1. Cd2SbAsBr2 in Pm: rVV10 (remark: doubtful: the cell and its end members may not have kept one structure) E_mix (ref. CdSbBr and CdAsBr, both P21/m) -1.713 meV/atom
2. Cd4SbAs3Br4 in Cm: MS1 (remark: doubtful: it includes the strain energy of another functional's geometry) E_mix (ref. CdSbBr and CdAsBr, both P21/m) 8.240 meV/atom
3. Cd₄Sb₃AsBr₄ in #8: HSE06+D3(BJ) (remark: doubtful: it includes the strain energy of another functional's geometry) E_mix (ref. CdSbBr and CdAsBr, both P21/m) -1.950 meV/atom